Formula & Space group & Case & lab value & Method & Result \\
\hline
Pd$_{6}$In$_{2}$B & Fm$\bar{3}$m & - & - & r2SCAN meta-GGA & lowest optical phonon at the zone centre (negative if imaginary) 53.29 cm⁻¹ \\
Al$_{2}$In$_{3}$N$_{3}$As$_{2}$ & Cm & - & - & PET-OMat-S (machine-learned potential) & lowest optical phonon at the zone centre (negative if imaginary) 57.09 cm⁻¹ \\
MgTiFe4 & F-43m & - & - & DFT-LDA & lowest optical phonon at the zone centre (negative if imaginary) 195.8 cm⁻¹ \\
TaScBa$_{2}$O$_{6}$ & Pmm2 & - & - & MACE-MPA-0+D3(BJ) (machine-learned potential) & lowest optical phonon at the zone centre (negative if imaginary) -61.89 cm⁻¹ \\
UH2O4 & Cmce & +3% biaxial strain in the (100) plane, other dimensions held & unstrained UH2O4 (β, Pbca): refractive index 1.745 (at 589 nm, middle principal value) & r2SCAN meta-GGA & lowest optical phonon at the zone centre (negative if imaginary) 51.69 cm⁻¹; mean electronic relative permittivity 3.625; long-wavelength refractive index (mean over directions) 1.904 \\
C$_{8}$H$_{18}$N$_{2}$O$_{4}$ & C2/m & at 4 GPa & - & PET-OMat-S+D3(BJ) (machine-learned potential) & lowest optical phonon at the zone centre (negative if imaginary) -49.71 cm⁻¹ \\
Al$_{5}$GaInSb$_{7}$ & R3m & - & - & PET-OMAD-S (machine-learned potential) & lowest optical phonon at the zone centre (negative if imaginary) 25.17 cm⁻¹ \\
Ti$_{5}$Ge$_{2}$Si$_{3}$ & P2/m & - & - & MACE-MPA-0 (machine-learned potential) & lowest optical phonon at the zone centre (negative if imaginary) -88.05 cm⁻¹ \\
GaCu$_{2}$Ca & R$\bar{3}$m & - & - & DFT (PBEsol) & lowest optical phonon at the zone centre (negative if imaginary) 79.56 cm⁻¹ \\
carbon diselenide & P4$_{2}$/mnm & at 3 GPa & - & DFT-LDA & lowest optical phonon at the zone centre (negative if imaginary) 37.12 cm⁻¹ \\
CuCdO$_{2}$ & I$\bar{4}$2d & - & - & MACE-MPA-0 (machine-learned potential) & lowest optical phonon at the zone centre (negative if imaginary) 78.08 cm⁻¹ \\
ZnAg$_{2}$Ba$_{2}$O$_{2}$S$_{2}$ & I4/mmm & - & - & r2SCAN+D3(BJ) & lowest optical phonon at the zone centre (negative if imaginary) 48.10 cm⁻¹; mean electronic relative permittivity 5.964; long-wavelength refractive index (mean over directions) 2.442 \\